DFT results

- Zn₄BeSeTe₄ (R3m): r2SCAN hole effective mass (harmonic mean over directions) 0.285 m_0
- potassium thallium sulfide (KTlS₅) (Cm): WC calculated energy band gap 1.30 eV
- AlB₂PAs₂ (Imm2): PBEsol (remark: doubtful) average electronic part of the relative permittivity 10.66, orientation-averaged phonon thermal conductivity at 300 K 92.47 W/(m·K), lattice thermal conductivity (κ_xx + κ_yy + κ_zz)/3 at 300 K with one isotope per element 93.28 W/(m·K), long-wavelength index of refraction (isotropic average) 3.264
- vanadium tungsten nitride (VW₂N₃) (P-62c): HSE06 calculated energy band gap 0.00 eV